Computed values

Er2MgGe2 (P4/mbm) by DFT (r2SCAN) => (1/ρ)(dρ/dT) at room temperature 0.36 % per K, 77 K resistivity 5.2 μΩ cm, ρ_wire (8 nm, 300 K, best of three axes) 39 μΩ cm, electronic mean free path λ at room temperature weighted by contribution to the current 11 nm, transport relaxation time τtr (Drude model, 300 K) 19 fs, Wiedemann–Franz electronic thermal conductivity at room temperature 23 W/m-K
SrGa4 (I4/mmm) by DFT (r2SCAN) => (1/ρ)(dρ/dT) at room temperature 0.35 % per K, 77 K resistivity 3.6 μΩ cm, ρ_wire (8 nm, 300 K, best of three axes) 38 μΩ cm, electronic mean free path λ at room temperature weighted by contribution to the current 13 nm, transport relaxation time τtr (Drude model, 300 K) 12 fs, Wiedemann–Franz electronic thermal conductivity at room temperature 39 W/m-K
CoAl6Ge2 (P-62m) by DFT (r2SCAN) => (1/ρ)(dρ/dT) at room temperature 0.37 % per K, 77 K resistivity 2.2 μΩ cm, ρ_wire (8 nm, 300 K, best of three axes) 18 μΩ cm, electronic mean free path λ at room temperature weighted by contribution to the current 14 nm, transport relaxation time τtr (Drude model, 300 K) 14 fs, Wiedemann–Franz electronic thermal conductivity at room temperature 51 W/m-K
NbGa3 (I4/mmm) by DFT (r2SCAN) => (1/ρ)(dρ/dT) at room temperature 0.38 % per K, 77 K resistivity 3.1 μΩ cm, ρ_wire (8 nm, 300 K, best of three axes) 65 μΩ cm, electronic mean free path λ at room temperature weighted by contribution to the current 28 nm, transport relaxation time τtr (Drude model, 300 K) 43 fs, Wiedemann–Franz electronic thermal conductivity at room temperature 29 W/m-K
ThCr2Si2-type SrCo2Si2 by DFT (r2SCAN) => (1/ρ)(dρ/dT) at room temperature 0.39 % per K, 77 K resistivity 2.0 μΩ cm, ρ_wire (8 nm, 300 K, best of three axes) 25 μΩ cm, electronic mean free path λ at room temperature weighted by contribution to the current 14 nm, transport relaxation time τtr (Drude model, 300 K) 23 fs, Wiedemann–Franz electronic thermal conductivity at room temperature 48 W/m-K
Sr2ScPd7P3 (I-4m2) by DFT (r2SCAN) => (1/ρ)(dρ/dT) at room temperature 0.37 % per K, 77 K resistivity 6.3 μΩ cm, ρ_wire (8 nm, 300 K, best of three axes) 36 μΩ cm, electronic mean free path λ at room temperature weighted by contribution to the current 6.7 nm, transport relaxation time τtr (Drude model, 300 K) 13 fs, Wiedemann–Franz electronic thermal conductivity at room temperature 19 W/m-K
L12 TiPt3 (Pm-3m) by PBEsol + spin-orbit coupling => (1/ρ)(dρ/dT) at room temperature 0.36 % per K, 77 K resistivity 3.1 μΩ cm, ρ_wire (8 nm, 300 K, best of three axes) 70 μΩ cm, electronic mean free path λ at room temperature weighted by contribution to the current 26 nm, transport relaxation time τtr (Drude model, 300 K) 51 fs, Wiedemann–Franz electronic thermal conductivity at room temperature 37 W/m-K
BaZnGa6 (P4/mmm) by DFT (r2SCAN) => (1/ρ)(dρ/dT) at room temperature 0.35 % per K, 77 K resistivity 3.9 μΩ cm, ρ_wire (8 nm, 300 K, best of three axes) 32 μΩ cm, electronic mean free path λ at room temperature weighted by contribution to the current 9.3 nm, transport relaxation time τtr (Drude model, 300 K) 8.7 fs, Wiedemann–Franz electronic thermal conductivity at room temperature 37 W/m-K
Pb (Fm-3m) by DFT (r2SCAN) => (1/ρ)(dρ/dT) at room temperature 0.34 % per K, 77 K resistivity 4.5 μΩ cm, ρ_wire (8 nm, 300 K, best of three axes) 31 μΩ cm, electronic mean free path λ at room temperature weighted by contribution to the current 5.1 nm, transport relaxation time τtr (Drude model, 300 K) 3.0 fs, Wiedemann–Franz electronic thermal conductivity at room temperature 40 W/m-K
LaAg2Si2 (I4/mmm) by DFT (r2SCAN) => (1/ρ)(dρ/dT) at room temperature 0.37 % per K, 77 K resistivity 2.2 μΩ cm, ρ_wire (8 nm, 300 K, best of three axes) 35 μΩ cm, electronic mean free path λ at room temperature weighted by contribution to the current 15 nm, transport relaxation time τtr (Drude model, 300 K) 18 fs, Wiedemann–Franz electronic thermal conductivity at room temperature 50 W/m-K
SrCo2Al9 (P6/mmm) by DFT (r2SCAN) => (1/ρ)(dρ/dT) at room temperature 0.40 % per K, 77 K resistivity 1.3 μΩ cm, ρ_wire (8 nm, 300 K, best of three axes) 24 μΩ cm, electronic mean free path λ at room temperature weighted by contribution to the current 28 nm, transport relaxation time τtr (Drude model, 300 K) 36 fs, Wiedemann–Franz electronic thermal conductivity at room temperature 60 W/m-K
HfTe3 (P21/m) by PBEsol + spin-orbit coupling => (1/ρ)(dρ/dT) at room temperature 0.35 % per K, 77 K resistivity 7.4 μΩ cm, ρ_wire (8 nm, 300 K, best of three axes) 20 μΩ cm, electronic mean free path λ at room temperature weighted by contribution to the current 6.9 nm, transport relaxation time τtr (Drude model, 300 K) 8.8 fs, Wiedemann–Franz electronic thermal conductivity at room temperature 19 W/m-K
CaHg2 (P6/mmm) by DFT (r2SCAN) => (1/ρ)(dρ/dT) at room temperature 0.34 % per K, 77 K resistivity 5.6 μΩ cm, ρ_wire (8 nm, 300 K, best of three axes) 28 μΩ cm, electronic mean free path λ at room temperature weighted by contribution to the current 6.8 nm, transport relaxation time τtr (Drude model, 300 K) 7.4 fs, Wiedemann–Franz electronic thermal conductivity at room temperature 30 W/m-K
Cu3Ag (P4/mmm) by DFT (r2SCAN) => (1/ρ)(dρ/dT) at room temperature 0.35 % per K, 77 K resistivity 0.43 μΩ cm, ρ_wire (8 nm, 300 K, best of three axes) 10 μΩ cm, electronic mean free path λ at room temperature weighted by contribution to the current 33 nm, transport relaxation time τtr (Drude model, 300 K) 27 fs, Wiedemann–Franz electronic thermal conductivity at room temperature 300 W/m-K
Cu2AlS3 (Imm2) by DFT (r2SCAN) => (1/ρ)(dρ/dT) at room temperature 0.38 % per K, 77 K resistivity 5.8 μΩ cm, ρ_wire (8 nm, 300 K, best of three axes) 38 μΩ cm, electronic mean free path λ at room temperature weighted by contribution to the current 6.7 nm, transport relaxation time τtr (Drude model, 300 K) 20 fs, Wiedemann–Franz electronic thermal conductivity at room temperature 19 W/m-K
La4Rh7Bi6 (Im-3m) by DFT (r2SCAN) => (1/ρ)(dρ/dT) at room temperature 0.34 % per K, 77 K resistivity 23 μΩ cm, ρ_wire (8 nm, 300 K, best of three axes) 130 μΩ cm, electronic mean free path λ at room temperature weighted by contribution to the current 2.5 nm, transport relaxation time τtr (Drude model, 300 K) 7.4 fs, Wiedemann–Franz electronic thermal conductivity at room temperature 6.9 W/m-K
ScPtIn (P-62m) by PBEsol + spin-orbit coupling => (1/ρ)(dρ/dT) at room temperature 0.35 % per K, 77 K resistivity 12 μΩ cm, ρ_wire (8 nm, 300 K, best of three axes) 46 μΩ cm, electronic mean free path λ at room temperature weighted by contribution to the current 3.5 nm, transport relaxation time τtr (Drude model, 300 K) 7.3 fs, Wiedemann–Franz electronic thermal conductivity at room temperature 12 W/m-K
LiYCu2P2 (P-3m1) by DFT (r2SCAN) => (1/ρ)(dρ/dT) at room temperature 0.37 % per K, 77 K resistivity 6.0 μΩ cm, ρ_wire (8 nm, 300 K, best of three axes) 160 μΩ cm, electronic mean free path λ at room temperature weighted by contribution to the current 25 nm, transport relaxation time τtr (Drude model, 300 K) 37 fs, Wiedemann–Franz electronic thermal conductivity at room temperature 18 W/m-K
SrPd2Ge2 (I4/mmm) by DFT (r2SCAN) => (1/ρ)(dρ/dT) at room temperature 0.34 % per K, 77 K resistivity 6.6 μΩ cm, ρ_wire (8 nm, 300 K, best of three axes) 36 μΩ cm, electronic mean free path λ at room temperature weighted by contribution to the current 4.1 nm, transport relaxation time τtr (Drude model, 300 K) 5.3 fs, Wiedemann–Franz electronic thermal conductivity at room temperature 24 W/m-K
YPt2In (P63/mmc) by DFT (r2SCAN) => (1/ρ)(dρ/dT) at room temperature 0.35 % per K, 77 K resistivity 4.5 μΩ cm, ρ_wire (8 nm, 300 K, best of three axes) 34 μΩ cm, electronic mean free path λ at room temperature weighted by contribution to the current 6.9 nm, transport relaxation time τtr (Drude model, 300 K) 9.4 fs, Wiedemann–Franz electronic thermal conductivity at room temperature 32 W/m-K
YPd3S4 (Pm-3n) by DFT (r2SCAN) => (1/ρ)(dρ/dT) at room temperature 0.36 % per K, 77 K resistivity 17 μΩ cm, ρ_wire (8 nm, 300 K, best of three axes) 120 μΩ cm, electronic mean free path λ at room temperature weighted by contribution to the current 4.1 nm, transport relaxation time τtr (Drude model, 300 K) 7.8 fs, Wiedemann–Franz electronic thermal conductivity at room temperature 7.6 W/m-K
YZn3Si (I4mm) by DFT (r2SCAN) => (1/ρ)(dρ/dT) at room temperature 0.36 % per K, 77 K resistivity 2.3 μΩ cm, ρ_wire (8 nm, 300 K, best of three axes) 33 μΩ cm, electronic mean free path λ at room temperature weighted by contribution to the current 17 nm, transport relaxation time τtr (Drude model, 300 K) 20 fs, Wiedemann–Franz electronic thermal conductivity at room temperature 51 W/m-K
Sc3CuO (Cmcm) by DFT (r2SCAN) => (1/ρ)(dρ/dT) at room temperature 0.38 % per K, 77 K resistivity 13 μΩ cm, ρ_wire (8 nm, 300 K, best of three axes) 81 μΩ cm, electronic mean free path λ at room temperature weighted by contribution to the current 1.9 nm, transport relaxation time τtr (Drude model, 300 K) 8.4 fs, Wiedemann–Franz electronic thermal conductivity at room temperature 7.0 W/m-K
HfZr5 (P6/mmm) by DFT (r2SCAN) => (1/ρ)(dρ/dT) at room temperature 0.35 % per K, 77 K resistivity 6.5 μΩ cm, ρ_wire (8 nm, 300 K, best of three axes) 53 μΩ cm, electronic mean free path λ at room temperature weighted by contribution to the current 4.3 nm, transport relaxation time τtr (Drude model, 300 K) 8.9 fs, Wiedemann–Franz electronic thermal conductivity at room temperature 19 W/m-K
Ag2Au3 (I4/mmm) by DFT (r2SCAN) => (1/ρ)(dρ/dT) at room temperature 0.34 % per K, 77 K resistivity 0.66 μΩ cm, ρ_wire (8 nm, 300 K, best of three axes) 11 μΩ cm, electronic mean free path λ at room temperature weighted by contribution to the current 32 nm, transport relaxation time τtr (Drude model, 300 K) 22 fs, Wiedemann–Franz electronic thermal conductivity at room temperature 240 W/m-K
ZrSi2-type hafnium digermanide by DFT (r2SCAN) => (1/ρ)(dρ/dT) at room temperature 0.36 % per K, 77 K resistivity 4.0 μΩ cm, ρ_wire (8 nm, 300 K, best of three axes) 38 μΩ cm, electronic mean free path λ at room temperature weighted by contribution to the current 9.6 nm, transport relaxation time τtr (Drude model, 300 K) 12 fs, Wiedemann–Franz electronic thermal conductivity at room temperature 28 W/m-K
NdNiC2 (Amm2) by DFT (r2SCAN) => (1/ρ)(dρ/dT) at room temperature 0.43 % per K, 77 K resistivity 6.9 μΩ cm, ρ_wire (8 nm, 300 K, best of three axes) 51 μΩ cm, electronic mean free path λ at room temperature weighted by contribution to the current 3.6 nm, transport relaxation time τtr (Drude model, 300 K) 7.6 fs, Wiedemann–Franz electronic thermal conductivity at room temperature 11 W/m-K
SrCuSn2 (Cmcm) by DFT (r2SCAN) => (1/ρ)(dρ/dT) at room temperature 0.34 % per K, 77 K resistivity 5.0 μΩ cm, ρ_wire (8 nm, 300 K, best of three axes) 36 μΩ cm, electronic mean free path λ at room temperature weighted by contribution to the current 9.0 nm, transport relaxation time τtr (Drude model, 300 K) 9.4 fs, Wiedemann–Franz electronic thermal conductivity at room temperature 31 W/m-K
HfTi2N (Cmmm) by PBEsol + spin-orbit coupling => (1/ρ)(dρ/dT) at room temperature 0.42 % per K, 77 K resistivity 2.0 μΩ cm, ρ_wire (8 nm, 300 K, best of three axes) 30 μΩ cm, electronic mean free path λ at room temperature weighted by contribution to the current 10 nm, transport relaxation time τtr (Drude model, 300 K) 21 fs, Wiedemann–Franz electronic thermal conductivity at room temperature 39 W/m-K
Zr6AuIn (Pm-3) by DFT (r2SCAN) => (1/ρ)(dρ/dT) at room temperature 0.36 % per K, 77 K resistivity 8.2 μΩ cm, ρ_wire (8 nm, 300 K, best of three axes) 68 μΩ cm, electronic mean free path λ at room temperature weighted by contribution to the current 4.2 nm, transport relaxation time τtr (Drude model, 300 K) 9.9 fs, Wiedemann–Franz electronic thermal conductivity at room temperature 15 W/m-K
L12 ScPt3 (Pm-3m) by DFT (r2SCAN) => (1/ρ)(dρ/dT) at room temperature 0.35 % per K, 77 K resistivity 3.0 μΩ cm, ρ_wire (8 nm, 300 K, best of three axes) 26 μΩ cm, electronic mean free path λ at room temperature weighted by contribution to the current 8.8 nm, transport relaxation time τtr (Drude model, 300 K) 12 fs, Wiedemann–Franz electronic thermal conductivity at room temperature 45 W/m-K
Zr3RhIrIn3 (P-6) by DFT (r2SCAN) => (1/ρ)(dρ/dT) at room temperature 0.35 % per K, 77 K resistivity 5.1 μΩ cm, ρ_wire (8 nm, 300 K, best of three axes) 21 μΩ cm, electronic mean free path λ at room temperature weighted by contribution to the current 8.2 nm, transport relaxation time τtr (Drude model, 300 K) 14 fs, Wiedemann–Franz electronic thermal conductivity at room temperature 25 W/m-K